Computed values

compound  symmetry  method  WGP ER (λ = 248 nm) [dB]  transmission of the wire grid at 248 nm [%]
Ag4Au3Cd4  Immm, #71  Meep, on r2SCAN  11.2  35
MgTi2N3  Immm  Meep, on r2SCAN  39.3  43
BaSrMgMoO6  F-43m, #216  Meep, on r2SCAN with the gap of HSE06  32.8  45
Li5Ag2CuMg4Ge4Te16  P-4  Meep, on r2SCAN with the gap of HSE06  62.0  41